Computed values

## Li2HfF6 [P-31m, no. 162]
DFT-r2SCAN results
remark: doubtful
m_e*: 4.62 m0

## GeCdZn2O4 [Pm, no. 6]
DFT-PBEsol results
m_e*: 0.83 m0